β-silicon nitride, Y-on-Si substitution (Y_Si), lowest-energy configuration for each charge state
functional: DD-r²SCAN
remark: not checked against measurements
relaxation volume in charge state -1 with the Fermi level at the valence band maximum: 17.3 Å3
relaxation volume ΔV_rel of the -1 charge state, Fermi energy at the conduction band edge: 15.1 Å3
change in formation energy per unit tensile biaxial strain in the (001) plane for charge state -1 with the Fermi level at the valence band maximum: -381 meV/%
lowest slope of formation energy vs. tensile strain among defect orientations, uniaxial stress along [100], charge -1, Fermi level at the valence band maximum: -180 meV/%
maximum strain derivative of the defect formation energy over orientations, uniaxial tension along [100], charge state -1, Fermi level at the VBM: -57 meV/%

Ti₅Si₃ (pentatitanium trisilicide) (P6₃/mcm), O bound to the Ti vacancy, lowest-energy Ti site, O coordinated by 5 Ti
functional: RPBE on rescaled r²SCAN geometries
remark: not checked against measurements; includes the vacancy's move to another kind of site; a site further from the vacancy may bind it more
vacancy trapping energy of interstitial oxygen neglecting zero-point energy (positive when trapping is favorable): -0.52 eV
zero-point-corrected vacancy binding energy E_bind of interstitial O (ZPE from r2SCAN, positive when binding is favorable): -0.52 eV

NiSi (Pnma), interstitial F, under 1 bar each of HF and H2, if no compound forms
functional: RPBE on rescaled r²SCAN geometries
remark: not checked against measurements
log₁₀ ceq (dissolved F atoms per host atom, T = 100 °C): -51.8
log₁₀ ceq (dissolved F atoms per host atom, T = 400 °C): -30.7
log₁₀ ceq (dissolved F atoms per host atom, T = 800 °C): -20.8

gaseous W(PF3)3, name: tris(trifluorophosphine)tungsten
functional: binary-encounter-Bethe (BEB) theory on Hartree-Fock orbitals with an ωB97M-V threshold
remark: not checked against measurements; Hartree-Fock's electronic state may differ from DFT's
total electron-impact ionization cross section at 10 eV: 0.563 Å²
total electron-impact ionization cross section at 12 eV: 1.53 Å²
total electron-impact ionization cross section at 15 eV: 2.83 Å²
total electron-impact ionization cross section at 20 eV: 5.19 Å²
total electron-impact ionization cross section at 30 eV: 11.1 Å²
total electron-impact ionization cross section at 50 eV: 17.3 Å²

zinc-blende SiGe (F-43m), Os on Si's site, an ordered alloy, in its lowest form at each charge
functional: hybrid DFT (HSE06)
remark: the same atoms are lower as another defect; not checked against measurements
formation energy relative to the unstrained crystal at -1.5% hydrostatic volume strain, defect charge 0: 2 meV
formation energy relative to the unstrained crystal at +1.5% hydrostatic volume strain, defect charge 0: 0 meV
ΔE_form (-2% biaxial strain, (001) plane, q = 0): -8 meV
ΔE_form (+2% biaxial strain, (001) plane, q = 0): -8 meV
change in defect formation energy at -1% strain under uniaxial stress along [110], charge state 0: -1 meV
change in defect formation energy at +1% strain under uniaxial stress along [110], charge state 0: -2 meV

perovskite CaTiO3 with 1 Y for Ti and 1 interstitial H in 8 formula units, lowest arrangement found, stress-free, space group P1
functional: DFT (PBEsol)
remark: not checked against measurements
wavenumber of the lowest-lying optic mode at the Brillouin-zone centre (41-atom cell, no LO–TO splitting): 75 cm⁻¹
highest optical phonon frequency at q = 0 (41-atom cell, no non-analytical correction): 2765 cm⁻¹

gaseous MoCl2, name: molybdenum dichloride
functional: B2GP-PLYP-D3(BJ)//ωB97X-D3(BJ)
remark: not checked against measurements
vertical ionization potential: 8.73 eV
adiabatic ionization energy (AIE): 8.56 eV
vertical electron affinity: 1.66 eV
adiabatic electron affinity (EA_a): 2.36 eV
anion vertical electron detachment energy (VEDE): 2.73 eV

bare Cu(111), reaction Hf(NMe2)4 → Hf(NMe2)3* + NMe2* (Hf(NMe2)4 = tetrakis(dimethylamido)hafnium) at a full inhibitor layer of 1-octanethiol (bound by OctSH → C8H17S* + ½ H2; 6.1 per nm²), 1.48 nm² cell
functional: rev-vdW-DF2//r²SCAN+rVV10
remark: not checked against measurements; a structure isn't fully relaxed; a surface atom is drawn up, over an unknown barrier; from a constrained structure, not a true saddle; its electronic state is in doubt
apparent activation energy relative to the separated reactants: 3.35 eV
activation energy from the adsorbed state: 3.80 eV

amorphous Si₂N₂O functionalized with NH₂ at 1.7/nm², OH at 3.4/nm² and NH at 3.4/nm², reaction O-H* + SiH3Cl → O-SiH3* + HCl, surface cell area 1.18 nm²
functional: r²SCAN+rVV10
remark: one patch of a glass that a learned potential made; the slab has a lower form
QTAIM charge of the reacting O atom at the transition state: -1.52 e
QTAIM charge of the reacting H atom at the transition state: 0.64 e
QTAIM charge of the reacting N atom at the transition state: -1.62 e
QTAIM charge of the reacting Si atom at the transition state: 2.89 e
QTAIM charge of the reacting Cl atom at the transition state: -0.77 e

wurtzite gallium nitride (P6₃mc), Re-on-Ga substitution (Re_Ga), total magnetic moment 2 μB for q = +2 and 1 μB for q = +1
functional: hybrid DFT (HSE06)
remark: such energies were too low in their lab check
Eem for electron capture at q = +2 (vertical, if radiative): 0.64 eV
vertical absorption energy for exciting an electron from the defect at charge +1 to the conduction band: 1.77 eV
photon energy of vertical emission on hole capture at charge +1, if radiative: 1.44 eV
E_abs for hole photoemission to the valence band from q = +2 (vertical): 2.57 eV

gaseous Ir(PMe3), name: (trimethylphosphine)iridium
functional: PBE0-D3(BJ)//ωB97X-D3(BJ)
remark: not checked against measurements; a ground state's spin is unsure; more diffuse functions might bind the anion more; the ion is at best metastable
adiabatic electron affinity (EA_a): 0.07 eV
anion vertical electron detachment energy (VEDE): 0.13 eV

Ti (titanium) (P6₃/mmc), C at an interstitial site (Cᵢ), most favorable position, C 6-fold coordinated by Ti
functional: DFT (r2SCAN)
ħω_min of the three C normal modes (frozen host): 72 meV
second-lowest of the three local vibrational mode energies of C (host atoms fixed): 72 meV
vibrational quantum hν of C in a rigid host (stiffest of three modes): 75 meV

AlN in the flat-layer P6_3/mmc-type hexagonal structure (planarity imposed), with B on 16.7% and Y on 16.7% of cation sites, fully relaxed Al₃₂B₈Y₈N₄₈ supercell, one special quasi-random structure
functional: DFT (r2SCAN)
remark: not checked against measurements
unit-cell edge length a: 3.367 Å
unit-cell dimension along the c axis: 4.539 Å

amorphous form of Ga₂O₃, H atom (neighbours Ga at 1.62 Å (which has 4 O), Ga at 1.83 Å (4 O); nearest O at 2.58 and 2.58 Å) at an O vacancy holding two H (charge 0; as two H on metals; the missing O was bonded to 3 Ga; nearest metals Ga at 1.8 Å, Ga at 1.8 Å, Ga at 2.5 Å, Ga at 3.1 Å and Ga at 3.5 Å)
functional: HSE06 on r²SCAN geometries
remark: such values missed their lab check, which had only other elements; a learned potential made the glass
quadrupolar coupling C_Q(²H): 0.090 MHz
asymmetry ηQ of the quadrupole coupling tensor: 0.13

O(2×1)/Mo(110) with threefold-hollow adsorption at θ_O = 0.5, adsorbed product of the step TiCl4 → TiCl3* + Cl*, adsorbate coverage of 0.89 per nm²
functional: r²SCAN on r²SCAN+rVV10 geometries
remark: the product may have lower forms
work function Φ of the adsorbate/substrate system: 5.37 eV

the gas-phase reaction IrO2 → Ir + O2
functional: optB88-vdW//PBE0-D3(BJ)
remark: the same calculation in ωB97M-V missed its lab check on main-group barriers; the saddle lies below the separated products
one-step enthalpy of activation, 298 K: 442.7 kJ/mol

dissociative electron attachment to gas-phase TeOF₄ yielding F⁻ and TeOF₃
functional: CCSD(T)//ωB97X-D3(BJ)
remark: not checked against measurements
thermochemical threshold at 0 K: 0.15 eV

low-density non-crystalline InGaZnO₄ (mass density 4.75 g/cm³), H atom (neighbours In at 2.28 Å (which has 5 O); nearest O at 1.90 and 2.48 Å) with the most spin in its sphere at an O vacancy holding two H (charge +1; as two H on metals; the missing O was bonded to 2 In and 1 Ga; nearest metals Ga at 1.7 Å, In at 2.0 Å, In at 2.4 Å, Ga at 3.3 Å and Zn at 3.9 Å)
functional: DFT (r2SCAN)
remark: a learned potential made the glass; the structure isn't a minimum in HSE06; this form is never the stable one in HSE06
l = 0 component of the spin population in the atom's PAW augmentation sphere: 0.282 electrons

CoTa₂ (I4/mcm), at the r2SCAN equilibrium geometry
functional: PBEsol + Boltzmann transport with a constant relaxation time
remark: the same calculation in r2SCAN missed its lab check on Hall coefficients for a constant mean free path
low-field ordinary Hall constant at 295 K for a field applied along the a direction (positive if hole-like): 2.94 ×10⁻¹⁰ m³/C
low-field ordinary RH (295 K, H ∥ c): -1.10 ×10⁻¹⁰ m³/C
low-field ordinary Hall constant at 295 K, averaged over field directions (positive if hole-like): 1.59 ×10⁻¹⁰ m³/C

2H-WS₂ (P63/mmc) doped on the S site to Cl/(Cl + S) = 6.25% (2.3×10²¹ cm⁻³), layered bulk, neutral dopants in a periodic supercell, undoped r2SCAN+rVV10 lattice parameters, without SOC
functional: TASK on r²SCAN+rVV10 geometries
remark: not checked against measurements; its carriers are neither clearly free nor bound; the conduction band edge is ill-defined
doping-induced shift of the lowest level of the split conduction band edge: -0.480 eV
lowest-sublevel spectral weight of the split conduction band minimum (CBM): 19 %
energy shift on doping of the second-lowest component of the split conduction band minimum: -0.188 eV
spectral weight of the second-lowest sublevel of the split CBM: 31 %
dopant-induced energy shift of the third-lowest level arising from conduction-band-edge splitting: -0.067 eV
spectral weight of the third-lowest level into which the conduction band edge splits: 30 %

CH₃C(CH₂)NH* → CH₃C(CH₂)N* + H* on the Si-terminated NiSi₂(111) surface
functional: r²SCAN+rVV10//rev-vdW-DF2
remark: the same calculation in rev-vdW-DF2 missed its lab check
forward activation barrier from the adsorbed reactant: 1.30 eV

wurtzite AlN with La on 16.7% of the cation sites, (0001) film at -3% biaxial strain, one quasi-random Al40La8N48 cell, lowest unconstrained path found for polarization reversal in 48 formula units
functional: DFT-LDA
remark: not checked against measurements
polarisation switching barrier: 53.9 meV per formula unit

RuAl (ruthenium aluminide) (Pm-3m), [001] step on the (110) surface, single-height unreconstructed steps separated by 10.5 Å terraces on (320), edge termination ranked second in stability by PBEsol at the centre of the chemical potential window, lowest coordination number 8 on Ru, 0.5 Al atoms missing per period with respect to bulk and terraces
functional: DFT (PBEsol)
remark: the same calculation in r2SCAN+rVV10 missed its lab check; the unreconstructed terrace may be unstable against steps
E_step per period (μ halfway between the pure-element limits): 1315 meV
step energy per unit length at chemical potentials midway between the pure-element limits: 441.7 meV/Å
ruthenium-rich step-edge formation energy per repeat (μ_Ru at its pure-element value): 1008 meV
aluminum-rich step-edge formation energy per repeat (μ_Al at its pure-element value): 1622 meV

gaseous SeF2, name: selenium difluoride
functional: r²SCAN-D4//ωB97X-D3(BJ)
remark: not checked against measurements
vertical ionization potential: 9.79 eV
adiabatic ionization energy (AIE): 9.68 eV
vertical electron affinity: 0.33 eV
anion vertical electron detachment energy (VEDE): 3.09 eV

amorphous SiO₂ with 4.1 OH/nm², reaction O-H* + Si2Cl6 → O-SiCl3* + SiHCl3, surface cell area 1.45 nm²
functional: HSE06-D3(BJ)//r²SCAN+rVV10
remark: not checked against measurements; one patch of a glass that a learned potential made; the slab has a lower form
final-state energy with products adsorbed, relative to reactants at infinite separation: -2.16 eV
overall energy change of reaction from isolated reactants to isolated products: -1.36 eV
overall energy change from isolated reactants to isolated products (with annealing of the surface): -1.52 eV
desorption energy of the gaseous by-product: 0.79 eV

a free-standing (-111) film of 5 cation layers cut from monoclinic (P21/c) HfO2, with 1 × (3 O replaced by 2 N) on each face per 44 Å² cell
functional: r²SCAN+rVV10
remark: not checked against measurements; the k-mesh can miss a band edge
energy from the valence band maximum to the vacuum level (average of both surfaces): 5.90 eV
E_vac − E_CBM averaged over both faces: 2.38 eV
computed bandgap (counting any surface states): 3.52 eV

amorphous Al2O3 with 7.2 OH per nm², reaction [C6H6N]* + W(CO)6 → [C6H6N]W(CO)5* + CO at a full inhibitor layer of aniline (bound by aniline + OH* → C6H6N* + H2O; 4.5 per nm²), 1.11 nm² cell, gas at 10 Pa
functional: transition-state theory on r²SCAN+rVV10
remark: not checked against measurements; a structure isn't fully relaxed; from a constrained structure, not a true saddle; one patch of a glass that a learned potential made; the slab has a lower form; with estimated vibrations
Ea(from adsorbed state, 250 °C) in the Arrhenius rate law: 4.82 eV
lg(A/s⁻¹) for the forward reaction of the adsorbed reactant, T = 250 °C: 12.1
decadic logarithm of the rate coefficient in s⁻¹ for reaction out of the adsorbed state at 250 °C: -34.3
log10 of the reactive uptake coefficient at 250 °C: -48.6

gaseous YI3, name: yttrium triiodide
functional: binary-encounter-Bethe (BEB) theory on Hartree-Fock orbitals with an ωB97M-V threshold
remark: not checked against measurements; Hartree-Fock's electronic state may differ from DFT's
Maxwellian electron-impact ionization rate coefficient at Te = 2 eV: 9.7e-16 m³/s
Maxwellian electron-impact ionization rate coefficient at Te = 3 eV: 7.3e-15 m³/s
Maxwellian electron-impact ionization rate coefficient at Te = 5 eV: 4.2e-14 m³/s
Maxwellian electron-impact ionization rate coefficient at Te = 10 eV: 1.8e-13 m³/s

hydrolysis of the Ge–O bond of Ge(OH)₃-OSiH₃ (a cluster model of SiGe oxide) in aqueous solution, neat H₂O, associative path, 3 added explicit H₂O
functional: PBE0-D3(BJ)/SMD//B3LYP-D4
remark: this method missed its lab check; the change with temperature is unreliable
log10 k (Eyring, per bond, k in s⁻¹, 80 °C, pure water): 4.3
log10 k (Eyring, per bond, k in s⁻¹, 160 °C, pure water): 3.9

hydrogenated amorphous silicon carbonitride (a-SiCN:H, 39 at.% H, Si₃₆N₂₂C₂₈H₅₄ cell), one NO molecule, diffusion bottleneck in a single cell, its center 1.95 Å from the closest atom of the guest-free glass, closest contact d(N–H) = 2.12 Å
functional: r²SCAN+rVV10
remark: not checked against measurements; the glass is a bond-switching model; the search can miss sites where the gas takes an electron or reacts
Ea for permeation (highest transition state on the easiest route through the glass vs. the free gas): 0.16 eV
diffusion barrier (highest point on the lowest-barrier path through the glass, relative to the lowest-energy site): 0.46 eV
zero-point energy (ZPE) correction to the energy barrier for permeation: 0.04 eV

COH on Al/Co-terminated CoAl(110)
functional: r²SCAN+rVV10//rev-vdW-DF2
remark: the same calculation in rev-vdW-DF2 missed its lab check; the slab's lower magnetic state isn't used
ΔE_form with CH₄, H₂O and H₂ gases as the energy reference: 1.05 eV

adsorbate-free CoSi₂(111) cut to expose an intact Si-Co-Si sandwich layer, C atom (bonded to 3 H and N; one of 8 alike) of intact adsorbed Ti(NMe2)4, adsorbate coverage of 0.91 per nm²
functional: PBEsol ΔSCF on r²SCAN+rVV10 geometries
remark: its lab check passed, but had no case like this
C 1s binding energy (referenced to the Fermi level, calibrated to one measured line): 285.38 eV